{"formula": "ScHfTaO6", "sg": "No. 163", "case": "under biaxial strain of -2.25% in the (0001) plane", "xc": "DFT (PBEsol)", "strain-induced change in total energy [meV atom⁻¹]": 15.50, "average in-plane stress (σxx + σyy)/2 (tensile > 0) [GPa]": -9.171}
{"formula": "Cu2HgGeS2Se2", "sg": "No. 42", "xc": "DFT (PBEsol)", "remark": "doubtful: the gap is so narrow that the bands may be crossed or inverted", "theoretical band gap [eV]": 0.07}
{"formula": "SrS3", "sg": "No. 41", "case": "under biaxial strain of +1.2% in the (001) plane", "xc": "HSE06 hybrid DFT", "remark": "doubtful: two programs disagree under PBEsol", "electron effective mass m* [m₀]": 0.80}
{"formula": "Sb2Te3", "sg": "No. 166", "xc": "r²SCAN+D3(BJ)", "density [g/cm^3]": 6.614, "average distance from each atom to its closest neighbor [angstrom]": 3.037, "a-axis lattice constant [angstrom]": 4.300, "length of lattice vector c [angstrom]": 58.93, "average distance from the Sb site to its 6 nearest neighbors [angstrom]": 3.076, "expt.": "Sb2Te3 (tetradymite, R-3m): density 6.44 g/cm³"}
{"formula": "HfSe3", "sg": "No. 11", "case": "uniaxial strain ε = +0.75% along [010]", "xc": "rev-vdW-DF2", "strain-induced change in total energy [meV atom⁻¹]": 0.403, "uniaxial stress (tension positive) [GPa]": 0.888}
{"formula": "HfW3Se5Te3", "sg": "No. 156", "xc": "DFT (PBEsol)", "theoretical band gap [eV]": 0.00}
{"formula": "Te", "sg": "No. 152", "case": "uniaxial strain ε = +1.2% along [0001]", "xc": "r2SCAN meta-GGA", "strain-induced change in total energy [meV atom⁻¹]": 0.659, "uniaxial stress (tension positive) [GPa]": 0.482}
{"formula": "SnTe", "sg": "No. 62", "xc": "HSE06 hybrid DFT", "threshold energy for strong absorption (10 per micrometer) [eV]": 1.430, "power reflection coefficient at 589 nm [%]": 53.69, "index of refraction n for 589 nm light": 5.147, "extinction coefficient at 589 nm": 2.583, "index of refraction n for 193 nm light": 0.878, "extinction coefficient at 193 nm": 1.900, "expt.": "SnTe (Fm-3m): refractive index 6.5 (at 1000 nm, 298 K)"}